Task: estimate the PBEsol ΔSCF on r2SCAN+rVV10 geometries result for an Al atom (in C2H6Al; bonded to 2 C, and to 2 O of the surface) of reacted AlMe3 (split into C2H6Al (on Al and O) and CH3 (on Al)) on hydroxyl-covered α-Al2O3(1-102) bearing 4.1 bridging and 4.1 terminal OH per nm² (adsorbed at a surface density of 0.82 × 10¹⁴ per cm²) (remark: not checked against measurements; other products may be lower).
Answer: Al 2p3/2 BE shift from Al bound to 3 C in gas-phase TMA -0.43 eV